DFT results

wurtzite AlN [P6$_3$mc], Tc-on-Al substitution (Tc$_{Al}$), charge +2, spin 1, about C3v symmetry, nucleus: N with 1 Tc at 1.94 Å and 3 Al at 1.96 Å, 1.94 Å from the atom with the most spin; PBEsol on HSE06 geometries; ¹⁴N isotropic hyperfine coupling constant -1.14 MHz; dipolar hyperfine coupling T of ¹⁴N (A∥ = A$_{iso}$ + 2T) -1.74 MHz; ¹⁴N nuclear quadrupole coupling constant 1.24 MHz; ∫(ρ↑ − ρ↓) dV over the atom's Voronoi cell 0.128 electrons
wurtzite GaN [P63mc], Li on Ga's site next to P on N's site, charge -1, spin 1/2, about C3v symmetry, nucleus: N with 3 Ga at 1.89 to 1.90 Å and 1 Li at 1.96 Å, 3.1 Å from the atom with the most spin, mean of 3 alike; PBEsol on HSE06 geometries; ¹⁴N isotropic hyperfine coupling constant 9.96 MHz; dipolar hyperfine coupling T of ¹⁴N (A∥ = A$_{iso}$ + 2T) 4.79 MHz; ¹⁴N nuclear quadrupole coupling constant -1.70 MHz; ∫(ρ↑ − ρ↓) dV over the atom's Voronoi cell 0.099 electrons